Simulation summary

According to optB88-vdW//rev-vdW-DF2, the dissociation step *Rh(C2H5)F2 → *RhF2 + *C2H5 on the (110) facet of RhAl terminated by both Al and Rh (remark: this method puts whole depositions too far uphill) has a ΔE_rxn (species adsorbed separately) of 0.42 eV. At the optB88-vdW//rev-vdW-DF2 level, SiBr3CH3_ads → SiBr2CH3_ads + Br_ads on silicon-terminated TaSi2(10-12) (remark: not checked against measurements) shows a ΔE_rxn (species adsorbed separately) of -0.95 eV. According to rev-vdW-DF2//r²SCAN+rVV10, the reaction N-[C4H8O]* + RuCp2 → N-Ru(C5H5)* + [C4H8O]C5H5* (RuCp2 = bis(cyclopentadienyl)ruthenium) at a full inhibitor layer of butanal (bound by butanal → C4H8O*; 0.9 per nm²) on a-Si3N4 with 4.3 NH2/nm² and 4.3 NH/nm² (simulation cell cross-section 1.16 nm²) (remark: not checked against measurements; its edge-sharing tetrahedra may be unusually reactive; one patch of a glass that a learned potential made; the slab has a lower form) has a reaction energy to the adsorbed products, relative to the separated reactants of 1.72 eV. At the rev-vdW-DF2 on r²SCAN+rVV10 geometries level, the reaction Si-H + NH3 → Si-NH2 + H2 of one molecule with one Si-H bond in Si44N62H26 supercell representing amorphous SiN:H with 20 at% H (at one typical bond of length 1.48 Å, where the Si under attack is bound to H at 1.48 Å and three N at 1.71, 1.75 and 1.75 Å, and the departing H to 1 Si) (remark: the same calculation in r2SCAN+rVV10 missed its lab check on reaction energies; the glass is a bond-switching model) shows a ΔEr (free gas + empty glass → reacted glass + free gaseous byproduct, < 0 if favorable) of -0.30 eV. According to r²SCAN+rVV10, the etch step (*O)SiF3 + ClF3(g) → *OClF2 + SiF4(g) (ClF3 breaking the last Si-O back bond; once the site has reacted with 1 HF) on amorphous SiO2 with an areal fluorine density of 4.1 atoms/nm² (Si center with bond distances of 1.56, 1.57 and 1.57 Å to F and 1.61 Å to O before reaction, 1.61 Å bond cleaved, 1.45 nm² simulation cell) (remark: not checked against measurements; one patch of a glass that a learned potential made; one site of one small amorphous model; other bonds change too; the surface is metastable, as it has a lower form) has a reaction energy from separated reactants to separated products of -0.01 eV and a reaction energy ΔEr (free reactants to adsorbed products, desorption excluded) of -0.42 eV. According to optB88-vdW//rev-vdW-DF2, cyclo[C(C)CHCHCHCH](ads) + O(ads) → cyclo[C(C)CCHCHCH](ads) + OH(ads) on Rh(211) (remark: not checked against measurements) has a ΔE_rxn (species adsorbed separately) of 0.28 eV. According to RPBE//rev-vdW-DF2, the reaction Si(CH3)2(N(CH3)2)* → N(CH3)2* + Si(CH3)2* on W(110) (remark: not checked against measurements) has a ΔE_rxn (species adsorbed separately) of -0.17 eV. At the rev-vdW-DF2 level, the reaction SiHI2* → SiHI* + I* on Si-terminated C49-TiSi2(021) (axes a < c < b) (remark: not checked against measurements; the surface itself rearranges) shows a ΔE_rxn (species adsorbed separately) of -0.50 eV.